Computed values

r2SCAN meta-GGA predicts that NiAl (nickel monoaluminide) (Pm-3m, cubic) (under uniaxial tension along [211], all other stress components relaxed) has a lateral strain ε_lat normal to the plane containing the load axis and [01-1] at 1% longitudinal tensile strain of -0.1 %, a lateral strain ε_lat normal to the plane containing the load axis and [01-1] at 2.5% longitudinal tensile strain of -0.3 %, a lateral strain ε_lat normal to the plane containing the load axis and [01-1] at 5% longitudinal tensile strain of -0.5 %, a lateral strain ε_lat normal to the plane containing the load axis and [01-1] at 7.5% longitudinal tensile strain of -0.6 %, a lateral strain ε_lat normal to the plane containing the load axis and [01-1] at 10% longitudinal tensile strain of -0.8 % and a lateral strain ε_lat normal to the plane containing the load axis and [01-1] at 12.5% longitudinal tensile strain of -1.0 %.

transition-state theory on HSE06-D3(BJ)//r2SCAN+rVV10 predicts that the reaction O-H* + MoO2Cl2 → O-MoO2Cl* + HCl at a full inhibitor layer of (dimethylamino)trimethylsilane (bound by SiMe3(NMe2) + H* → SiC3H9* + C2H7N; 2.5 per nm²), less one molecule per cell, on amorphous Si2N2O with 1.7 NH2, 3.4 OH and 3.4 NH per nm² (1.18 nm² cell, gas at 10 Pa) (remark: not checked against measurements; its edge-sharing tetrahedra may be unusually reactive; one patch of a glass that a learned potential made; the slab has a lower form; with estimated vibrations) has an Arrhenius activation energy E_a with the adsorbed state as initial state, T = 400 °C of 0.53 eV, a log10[k(400 °C)/s⁻¹] for the adsorbed precursor state reacting of 9.3 and a log10 of the reactive uptake coefficient at 400 °C of -0.5.